Simulation summary

crystal	case	method	result
gaseous GaCl2(NEtMe)⁻	doublet, anion of: dichloro(ethylmethylamido)gallium	ωB97X-D3(BJ)	center–ligand internuclear distance R(Ga–Cl) 2.279 Å; d(Ga–N) 1.902 Å; angle subtended at Ga by two Cl atoms 109 °; smallest angle between Ga–Cl and Ga–N bonds at the same Ga atom 105 °; maximum bond angle θ(Cl-Ga-N) 106 °
gaseous GaCl3(py)	name: trichloro(pyridine)gallium	ωB97X-D3(BJ)	center–ligand internuclear distance R(Ga–Cl) 2.154 Å; d(Ga–N) 2.036 Å; smallest ∠(Cl–Ga–Cl) 114 °; maximum Cl–Ga–Cl valence angle 116 °; smallest angle between Ga–Cl and Ga–N bonds at the same Ga atom 102 °; maximum bond angle θ(Cl-Ga-N) 103 °
gaseous GaClBr⁺	singlet, cation of: bromochlorogallium	ωB97X-D3(BJ)	d(Ga–Cl) 2.023 Å; d(Ga–Br) 2.153 Å; θ(Br–Ga–Cl) 180 °
metathesis reaction GaF$_{3}$ + BCl$_{3}$ → GaClF$_{2}$ + BCl$_{2}$F in the gas phase	-	ωB97X-D3(BJ)	Ga-Cl distance (new bond, first product) 2.09 Å; Mayer bond order (MBO) of the newly formed Ga–Cl bond in the first product 1.22; q_Ga (Hirshfeld, product 1) 0.72 e; B-F distance (new bond, second product) 1.32 Å; BO_Mayer(B–F) of the new bond in product 2 1.27; Hirshfeld atomic charge of B in the second reaction product 0.25 e
gaseous GaCl2(NHiPr)	-	PBE0-D3(BJ)	Ga-Cl bond length (central atom to ligand) 2.119 Å; Ga-N bond length (central atom to ligand) 1.780 Å; IAO partial charge of the central Ga atom 0.88 e; q(Ga) of the central atom from Bader analysis 1.63 e
the gas-phase ligand exchange GaF3 + TiCl4 → GaClF2 + TiCl3F	-	ωB97X-D3(BJ)	Ga-Cl distance (new bond, first product) 2.09 Å; Mayer bond order (MBO) of the newly formed Ga–Cl bond in the first product 1.22; q_Ga (Hirshfeld, product 1) 0.72 e; Ti-F distance (new bond, second product) 1.73 Å; BO_Mayer(Ti–F) of the new bond in product 2 1.03; Hirshfeld atomic charge of Ti in the second reaction product 0.52 e
gaseous GaCl⁻	doublet, anion of: gallium monochloride	ωB97X-D3(BJ)	d(Ga–Cl) 2.373 Å
gaseous GaCl2(NEtMe)	-	PBE0-D3(BJ)	Ga-Cl bond length (central atom to ligand) 2.120 Å; Ga-N bond length (central atom to ligand) 1.786 Å; IAO partial charge of the central Ga atom 0.85 e; q(Ga) of the central atom from Bader analysis 1.62 e
gaseous GaCl(OH)⁺	singlet, cation of: chloro(hydroxo)gallium	ωB97X-D3(BJ)	d(Ga–Cl) 2.017 Å; d(Ga–O) 1.698 Å; θ(Cl–Ga–O) 174 °
gaseous GaCl2(iPr-amd)	iPr-amd: N,N'-diisopropylacetamidinato	PBE0-D3(BJ)	Ga-Cl bond length (central atom to ligand) 2.145 Å; shortest Ga–N bond distance between the central atom and a ligand 1.960 Å; longest Ga–N distance from central atom to ligand 1.963 Å; IAO partial charge of the central Ga atom 0.84 e; q(Ga) of the central atom from Bader analysis 1.70 e
gaseous GaCl2(OCH2CF3)⁺	doublet, cation of: dichloro(2,2,2-trifluoroethoxo)gallium	ωB97X-D3(BJ)	center–ligand internuclear distance R(Ga–Cl) 2.061 Å; d(Ga–O) 2.056 Å; angle subtended at Ga by two Cl atoms 147 °; smallest angle between Ga–Cl and Ga–O bonds at the same Ga atom 103 °; maximum bond angle θ(Cl-Ga-O) 105 °
gaseous GaCl(NH2)⁺	singlet, cation of: amidochlorogallium	ωB97X-D3(BJ)	d(Ga–Cl) 2.021 Å; d(Ga–N) 1.738 Å; θ(Cl–Ga–N) 180 °